Simulation summary

Task: estimate the r²SCAN+rVV10 result for VCd28Li3Se32 (space group R3m, #160).
Answer: bulk modulus 46 GPa

Q: What does DFT-r2SCAN give for Au6Pd17Ti3Mg2 (space group P-1, #2)?
A: The V/N is 15.5 Å³/atom.

Q: What does r²SCAN+rVV10 give for the (211) surface of Li2AgAsS4 (space group I-4) (remark: may be polar)?
A: The E_surf is 0.55 J m⁻².

Task: estimate the DFT-r2SCAN result for the (001) alpha-VO5S surface.
Answer: valence band maximum below the vacuum level 6.23 eV

Task: estimate the r²SCAN+rVV10 result for YKGeS3 (space group Pnma, #62).
Answer: formation energy -1.53 eV atom⁻¹

Q: What does DFT-r2SCAN give for Si35C37 (space group P-4m2, #115)?
A: The V/N is 10.2 Å³/atom.

Task: estimate the DD-RSH-CAM with spin-orbit coupling result for In2BiO3F3 (space group P21/c, #14).
Answer: computed energy by which the lowest direct gap exceeds the band gap with the DD-RSH-CAM functional 0.00 eV

Q: What does DFT-PBEsol give for the (001) surface of Rh2SiSb (space group P21/m)?
A: The E_surf is 1.12 J m⁻².

Q: What does r²SCAN+rVV10 give for a silver interstitial in SnCd4Mg10Te16 (space group Pma2, #28)?
A: The volume change on inserting one Ag atom is 24.2 Å^3 and the M_tot(host cell + one Ag atom) − M_tot(host cell) is 0.00 Bohr magnetons.

Task: estimate the DFT-r2SCAN result for Ho2ScRu2Si3 (space group C2/m).
Answer: bulk modulus 124 GPa

Q: What does DFT-r2SCAN give for In8Ag2As7Te3 (space group P1, #1)?
A: The formation energy is -0.32 eV atom⁻¹.

Task: estimate the DFT-r2SCAN result for the (11-2) surface of Gd2Th2UO10 (space group C2/m).
Answer: energy of adsorption Ead of H bound to an anion -0.88 eV